amorphous InGaZnO4 with a surface OH concentration of 6.9 per nm², reaction O-AlMe(OiPr)* + H2O → O-Al(OH)(OiPr)* + CH4 (co-reactant's ligand exchange; following O-H* + AlMe2(OiPr) → O-AlMe(OiPr)* + CH4; the grafted Al is bonded to two O of the surface), 1.16 nm² cell by transition-state theory on rev-vdW-DF2//r2SCAN+rVV10 (remark: r2SCAN+rVV10 missed its lab check on barriers; one patch of a glass that a learned potential made) → lg(r/s⁻¹) per free surface site, gas → TS, 1 Torr, 100 °C -4.1, lg(r/s⁻¹) per free surface site, gas → TS, 1 Torr, 200 °C -2.8, lg(r/s⁻¹) per free surface site, gas → TS, 1 Torr, 300 °C -2.0, lg(r/s⁻¹) per free surface site, gas → TS, 1 Torr, 400 °C -1.4, log10(k/s⁻¹) from the adsorbed state at 100 °C -3.4, log10(k/s⁻¹) from the adsorbed state at 200 °C -0.1